Formula & Symmetry & Method & Remark & ⟨d$_{NN}$⟩ (Mn site, 12-fold coordination) [Å] \\
\hline
FeMn$_{3}$Pd$_{3}$ & Cm & PBEsol & not the ground state & 2.713 \\
Mn$_{2}$Pt$_{2}$Ni$_{7}$ & C2/m & PBEsol & - & 2.521 \\
FeCoMn$_{4}$ & P2$_{1}$/m & r2SCAN & doubtful & 2.657 \\
Mn$_{4}$Co$_{2}$PdNi & Amm2 & PBEsol & doubtful: the cells may differ in a second way, such as a distortion that only some of them made, so their differences needn't come from the stated change & 2.637 \\
Fe$_{3}$MnCo$_{2}$Ni$_{6}$ & Pm & PBEsol & - & 2.495 \\
Fe3Mn2Pt4Ni3 & P2/m & PBEsol & not the ground state & 2.608 \\
MnNi$_{5}$ & C2/m & PBEsol & - & 2.471 \\
Fe4PtMn3 & C2/m & PBEsol & doubtful & 2.495 \\
FePd$_{4}$Mn$_{4}$ & C2/m & PBEsol & not the ground state & 2.717 \\